Computed values

dissociation of adsorbed NH3 into NH2* and H* on Ru(0001) bearing 1.3 1,5-cyclooctadiene per nm², 1.59 nm² cell, cod: 1,5-cyclooctadiene; harmonic transition-state theory on r2SCAN+rVV10//rev-vdW-DF2 (remark: the same calculation in rev-vdW-DF2 missed its lab check on clean surfaces' barriers); base-10 logarithm of the forward reaction rate constant in s⁻¹ at 200 °C 1.4; base-10 logarithm of the forward reaction rate constant in s⁻¹ at 300 °C 3.4; base-10 logarithm of the forward reaction rate constant in s⁻¹ at 400 °C 4.8; log10 of the site-normalized backward rate constant in s⁻¹ at unit coverages, 300 °C 0.5
the reaction SiI3N(C(CH3)(NCH3))(CH3)* → Me-amd* + SiI3* on Co/Si-terminated CoSi2(110), Me-amd: N,N'-dimethylacetamidinate; harmonic transition-state theory on rev-vdW-DF2 (remark: this method missed its lab check on barriers; a lower, chelated state may have been missed; the saddle is mainly another motion than the bond's breaking; further bonds break past the saddle); base-10 logarithm of the forward reaction rate constant in s⁻¹ at 200 °C 9.3; base-10 logarithm of the forward reaction rate constant in s⁻¹ at 300 °C 10.0; base-10 logarithm of the forward reaction rate constant in s⁻¹ at 400 °C 10.5
reaction Al(CH3CH(CH2)CH3)I* → AlI* + CH3CH(CH2)CH3* on Al/Cu-terminated θ-CuAl2(101); harmonic transition-state theory on r2SCAN+rVV10//rev-vdW-DF2 (remark: the same calculation in rev-vdW-DF2 missed its lab check on barriers); base-10 logarithm of the forward reaction rate constant in s⁻¹ at 200 °C 4.8; base-10 logarithm of the forward reaction rate constant in s⁻¹ at 300 °C 6.2; base-10 logarithm of the forward reaction rate constant in s⁻¹ at 400 °C 7.1; log10 of the site-normalized backward rate constant in s⁻¹ at unit coverages, 300 °C 6.6
elementary step cyclo[CH(O)CH2CH2CHCHCH2CH2CH]* → cyclo[CCH(O)CH2CH2CHCHCH2CH2]* + H* on the Ir(100) surface; harmonic transition-state theory on r2SCAN+rVV10//rev-vdW-DF2 (remark: the same calculation in rev-vdW-DF2 missed its lab check on barriers; no saddle was found on the path); base-10 logarithm of the forward reaction rate constant in s⁻¹ at 200 °C 13.0; base-10 logarithm of the forward reaction rate constant in s⁻¹ at 300 °C 13.1; base-10 logarithm of the forward reaction rate constant in s⁻¹ at 400 °C 13.1; log10 of the site-normalized backward rate constant in s⁻¹ at unit coverages, 300 °C 3.0
elementary step AlCl2I* + * → AlCl2* + I* on Ni2Al3(10-11) with Al termination; harmonic transition-state theory on r2SCAN+rVV10//rev-vdW-DF2 (remark: the same calculation in rev-vdW-DF2 missed its lab check on barriers); base-10 logarithm of the forward reaction rate constant in s⁻¹ at 200 °C 9.3; base-10 logarithm of the forward reaction rate constant in s⁻¹ at 300 °C 9.9; base-10 logarithm of the forward reaction rate constant in s⁻¹ at 400 °C 10.4; log10 of the site-normalized backward rate constant in s⁻¹ at unit coverages, 300 °C 10.0; log10 of the reactive sticking coefficient at 300 °C 0.0
step NH3* + Cl* → NH2* + HCl* on Mo(321) with a preadsorbed Cl coverage of 7.2 nm⁻², lateral cell area: 1.11 nm²; harmonic transition-state theory on optB88-vdW//rev-vdW-DF2 (remark: the same calculation in rev-vdW-DF2 missed its lab check on clean surfaces' barriers; the barrier may be too high, as the path starts above the reactants' lowest state; the layer rearranges into a higher form than its reference, and a lower one may exist); log10 of the forward reaction rate per site in s⁻¹ at unit coverages and 200 °C -7.6; log10 of the forward reaction rate per site in s⁻¹ at unit coverages and 300 °C -4.0; log10 of the forward reaction rate per site in s⁻¹ at unit coverages and 400 °C -1.6; log10 of the site-normalized backward rate constant in s⁻¹ at unit coverages, 300 °C 5.1
hydrogen loss from adsorbed CH3CH(CH3)NCHCH3 (CH3CH(CH3)NCHCH3* → CH3CH(CH3)NCCH3* + H*) on the Ni/Si-terminated NiSi(010) slab with bulk axes b < a < c; harmonic transition-state theory on RPBE//rev-vdW-DF2; base-10 logarithm of the forward reaction rate constant in s⁻¹ at 200 °C 6.4; base-10 logarithm of the forward reaction rate constant in s⁻¹ at 300 °C 7.7; base-10 logarithm of the forward reaction rate constant in s⁻¹ at 400 °C 8.5; log10 of the site-normalized backward rate constant in s⁻¹ at unit coverages, 300 °C 6.1; log10 of the reactive sticking coefficient at 300 °C -5.0
reaction Ru(acac)3* + H* → Ru(acac)2* + Hacac* on Al-terminated RuAl(100) precovered with 11.2 H per nm², 1.61 nm² cell, Hacac: acetylacetone (enol), acac: acetylacetonate; harmonic transition-state theory on RPBE//rev-vdW-DF2 (remark: the barrier may be far too high, as the path may not begin at the reactant's lowest pose; a lower path, on which other bonds change too, may exist; only an estimate, as no saddle converged; may be too fast, as any rise to the separated fragments isn't counted); log10 of the forward reaction rate per site in s⁻¹ at unit coverages and 200 °C -18.1; log10 of the forward reaction rate per site in s⁻¹ at unit coverages and 300 °C -12.6; log10 of the forward reaction rate per site in s⁻¹ at unit coverages and 400 °C -8.8
dissociation of adsorbed RhCl(CO)2 into adsorbed Rh(CO)2 and Cl on O-precovered Rh(211) (7.5 O atoms per nm²), lateral cell area: 1.07 nm²; harmonic transition-state theory on rev-vdW-DF2 (remark: this method missed its lab check on clean surfaces' barriers; the layer rearranges into a higher form than its reference, and a lower one may exist; the barrier may be too high, as the path starts above the reactants' lowest state; may be too fast, as any rise to the separated fragments isn't counted); base-10 logarithm of the forward reaction rate constant in s⁻¹ at 200 °C 10.2; base-10 logarithm of the forward reaction rate constant in s⁻¹ at 300 °C 10.8; base-10 logarithm of the forward reaction rate constant in s⁻¹ at 400 °C 11.2
MoCl5* → MoCl4* + Cl* on Si-terminated Mo3Si(110) with 8.9 Si/nm² preadsorbed, lateral cell area: 1.35 nm²; harmonic transition-state theory on optB88-vdW//rev-vdW-DF2 (remark: the same calculation in rev-vdW-DF2 missed its lab check on clean surfaces' barriers; it may split as it lands; further bonds break past the saddle); base-10 logarithm of the forward reaction rate constant in s⁻¹ at 200 °C 8.4; base-10 logarithm of the forward reaction rate constant in s⁻¹ at 300 °C 9.0; base-10 logarithm of the forward reaction rate constant in s⁻¹ at 400 °C 9.5
the reaction CoCl2* → CoCl* + Cl* on Co/Si-terminated CoSi(100) precovered with 3.4 N(CH3)2 per nm², 1.17 nm² cell; harmonic transition-state theory on r2SCAN+rVV10//rev-vdW-DF2 (remark: the same calculation in rev-vdW-DF2 missed its lab check on clean surfaces' barriers; the energy of spin polarization is rev-vdW-DF2's; the slab's lower magnetic state isn't used); base-10 logarithm of the forward reaction rate constant in s⁻¹ at 200 °C 6.8; base-10 logarithm of the forward reaction rate constant in s⁻¹ at 300 °C 7.9; base-10 logarithm of the forward reaction rate constant in s⁻¹ at 400 °C 8.6; log10 of the site-normalized backward rate constant in s⁻¹ at unit coverages, 300 °C 2.8; log10(reaction probability per collision from the gas) at 300 °C, site blocking by the layer ignored 0.0
dissociation SiH3CH3* → SiH2CH3* + H* on the mixed Ru/Si-terminated RuSi(110) surface (CsCl structure) precovered with 6.2 CO per nm², lateral cell area: 0.97 nm²; harmonic transition-state theory on optB88-vdW//rev-vdW-DF2 (remark: the same calculation in rev-vdW-DF2 missed its lab check on clean surfaces' barriers; it may split as it lands); base-10 logarithm of the forward reaction rate constant in s⁻¹ at 200 °C 6.4; base-10 logarithm of the forward reaction rate constant in s⁻¹ at 300 °C 7.6; base-10 logarithm of the forward reaction rate constant in s⁻¹ at 400 °C 8.4